Calculated properties

| Crystal | Case | Functional | Remark | Switching barrier [meV per formula unit] |
|---|---|---|---|---|
| gadolinium-doped Hf0.5Zr0.5O2 in the polar Pca2_1 phase, Gd on 12.5% of cation sites with compensating V_O on 3.12% of O sites | zero pressure, single Hf14Zr14Gd4O62 SQS realization, lowest switching path found with all atoms free to move independently, 32 f.u. | LDA | not checked against measurements | 63.8 |